Computed values

ZnHgSSe (No. 156), (11-20) facet, 6.1-Å-thick slab; PBEsol; E$_{surf}$ 0.25 J/m2